Compound & Space group & Case & Theory & Result \\
\hline
Fe$_{2}$CoNi & #8 & at a pressure of 2.5 GPa & DFT (PBE) & longest distance from Ni to its first shell of neighbours 2.581 Å; change in volume -1.283 % \\
Fe$_{2}$Pt$_{2}$PdNi$_{3}$ & #25 & -1.5% [001] uniaxial strain & DFT (PBEsol) & longest distance from Ni to its first shell of neighbours 2.665 Å; mean transverse strain 0.554 % \\
Ni$_{3}$Cd$_{3}$AlAs & #25 & at a pressure of 7.5 GPa & DFT (PBEsol) & longest distance from Ni to its first shell of neighbours 2.917 Å; change in volume -5.677 % \\
Ni$_{3}$Cu$_{3}$Sn$_{2}$ & #25 & +0.5% [001] uniaxial strain & DFT (PBEsol) & longest distance from Ni to its first shell of neighbours 2.788 Å; mean transverse strain -0.184 % \\
FePtNi6 & Pmm2 & +2% biaxial strain in the (010) plane & DFT (PBEsol) & longest distance from Ni to its first shell of neighbours 2.599 Å; strain normal to the (010) plane -1.592 % \\
Fe5Ni & Cmmm & +0.75% biaxial strain in the (001) plane & DFT (PBE) & longest distance from Ni to its first shell of neighbours 2.501 Å; strain normal to the (001) plane -0.589 % \\
CoNi$_{3}$Ge$_{4}$ & #6 & -2% [001] uniaxial strain & DFT (PBEsol) & longest distance from Ni to its first shell of neighbours 2.754 Å; mean transverse strain 0.694 % \\
ordered NiGe$_{0.5}$Si$_{0.5}$ & #11 & (001) plane strained biaxially by -2% & DFT (PBEsol) & longest distance from Ni to its first shell of neighbours 2.830 Å; strain normal to the (001) plane 2.264 % \\
orthorhombic nickel monosilicide & #62 & -0.5% [010] uniaxial strain & DFT (PBE) & longest distance from Ni to its first shell of neighbours 2.698 Å; mean transverse strain 0.213 % \\
MnFe3Co2Ni2 & Fmmm & - & DFT (PBE) & longest distance from Ni to its first shell of neighbours 3.083 Å \\
FePtPdNi & #10 & +1.5% [100] uniaxial strain & DFT (PBEsol) & longest distance from Ni to its first shell of neighbours 2.679 Å; mean transverse strain -0.429 % \\
Co3Ni2Si10 & Immm & - & r2SCAN meta-GGA & longest distance from Ni to its first shell of neighbours 2.357 Å \\